cubic Co(111) surface in Fm-3m, film 16.1 angstroms in thickness
functional: GGA-PBEsol
mean nearest-neighbor separation: 2.414 Å
vertical distance between the film's topmost and bottommost nuclei: 13.92 Å
shortest interatomic distance: 2.397 Å